A H substitutional on C (H_C) in 4H-silicon carbide (4H structure, H off-center at the quasicubic C site, 1×10²⁰ defects per cm³ in the +1 charge state, ignoring scattering by free carriers, averaged over crystal directions) was studied in HSE06 (partly with r2SCAN force constants) + T-matrix and Boltzmann transport (remark: the same calculation in r2SCAN missed its lab check on dopants that give free carriers; the defect's scattering is probably a little low; from a small supercell, whose images affect the defect strongly; rough, as an atom is too loosely held to be harmonic), where its κ_lat at room temperature with the defect modeled as a pure force-constant perturbation equals 117 W/(m K).